Calculations on Sc4As3Se [#221] with HSE yield an energy of formation of -1.69 eV per atom.

Calculations on Sn2BiSbSeS4 [Cm] with GGA-PBEsol yield an energy of formation of -0.35 eV per atom.